DFT results

formula & symmetry & theory & centroid of the occupied gold d states [eV] \\
\hline
AuPd & I4$_{1}$/amd, no. 141 & DFT (r2SCAN) & -3.92 \\